DFT (r2SCAN) gives P on Si's site next to vanadium (V, which isn't a vacancy) on Si's site in 4H-SiC [P63mc] (in its lowest form at each charge) (remark: not checked against measurements) a defect relaxation volume for q = 0 of 3.2 Å3, a dE_f/dε for biaxial strain in the (001) plane, tension positive, q = 0 of -121 meV/%, a lowest slope of formation energy vs. tensile strain among defect orientations, uniaxial stress along [100], charge 0 of -64 meV/% and a dE_f/dε for uniaxial stress ∥ [100] (ε > 0 in tension, q = 0, max. over orientations) of -37 meV/%.
DD-r2SCAN gives the Y–O complex (Y(Al)–O(i)) in α-Al2O3 [R-3c, #167] (energetically preferred configuration in each charge state) (remark: not checked against measurements) a defect relaxation volume for q = 0 of 22.6 Å3, a dE_f/dε for biaxial strain in the (001) plane, tension positive, q = 0 of -736 meV/%, a lowest slope of formation energy vs. tensile strain among defect orientations, uniaxial stress along [100], charge 0 of -393 meV/% and a dE_f/dε for uniaxial stress ∥ [100] (ε > 0 in tension, q = 0, max. over orientations) of -161 meV/%.